First-principles data

At the r²SCAN level, a neutral Co vacancy (site 1 of 2) in Co3NiSi8 (Cmmm) (24-atom cell) shows a near-Fermi-level density of states (DOS, window half-width ≈ 0.4 eV) of 0.245 states/eV per atom.

At the DFT-LDA level, ReMoWO9 (P3m1) shows a near-Fermi-level density of states (DOS, window half-width ≈ 0.4 eV) of 0.135 states/eV per atom.

At the GGA-PBEsol level, vacancy-ordered double perovskite Cs2MoCl6 (remark: doubtful) shows a near-Fermi-level density of states (DOS, window half-width ≈ 0.4 eV) of 0.415 states/eV per atom and a spin polarization near the Fermi level of 99.55 %.

According to GGA-PBE, a Ga atom occupying a Si lattice site (GaSi) (next to 2 Ni, 1 Pd and 4 Pt) in Pt3Pd2Ni3Si4 (Pm) (site fraction 1/8) has a near-Fermi-level density of states (DOS, window half-width ≈ 0.4 eV) of 0.249 states/eV per atom.

At the GGA-PBEsol level, W9Ge6Si10Sb2 (C2/m) (far configuration) shows a near-Fermi-level density of states (DOS, window half-width ≈ 0.4 eV) of 0.248 states/eV per atom.

At the r²SCAN level, an As atom occupying a Se lattice site (AsSe) (site 2 of 3) in Mo3ReS5Se3 (Pm) (site fraction 1/6) (remark: doubtful) shows a near-Fermi-level density of states (DOS, window half-width ≈ 0.4 eV) of 0.187 states/eV per atom.

At the GGA-PBE level, a Pb atom occupying an Al lattice site (PbAl) (site 1 of 4) in TaTiAl8 (P2/m) (site fraction 1/32) shows a near-Fermi-level density of states (DOS, window half-width ≈ 0.4 eV) of 0.530 states/eV per atom.

According to GGA-PBEsol, CaCoAuAl9 (P-6m2) has a near-Fermi-level density of states (DOS, window half-width ≈ 0.4 eV) of 0.348 states/eV per atom.